thermal ALD Ir on Ir(111), pulse sequence IrH(PF₃)₄ → CH₃CH₂I → H₂, doses: 10 Pa for 2 s then 100 Pa for 10 s then 100 Pa for 10 s, with 5 s purges
functional: a mean-field microkinetic model on RPBE//rev-vdW-DF2 (worse than guessing on published processes)
remark: this model missed its lab check; no growth of Ir, with solid C favoured; that may be false, as this functional puts deposition too far uphill
net Ir growth per cycle (200 °C): 0.00 atoms/nm²
net Ir growth per cycle (300 °C): 0.00 atoms/nm²
net Ir growth per cycle (400 °C): 0.00 atoms/nm²

thermal ALD of IrSi on Si-terminated IrSi(011) (axes b < a < c) from Ir(EtCp)(cod), then SiCl4, then H2, doses: 10 Pa for 2 s then 100 Pa for 10 s then 100 Pa for 10 s, with 5 s purges, cod: 1,5-cyclooctadiene
functional: a mean-field microkinetic model on RPBE//rev-vdW-DF2 (worse than guessing on published processes)
remark: this model missed its lab check; growth from the precursor alone may be false; the model has no sink for the precursor's carbon, so any that stays limits growth; no growth of IrSi; that may be false, as this functional puts deposition too far uphill
net Ir growth per cycle (400 °C): 0.00 atoms/nm²
net Si growth per cycle (400 °C): 0.00 atoms/nm²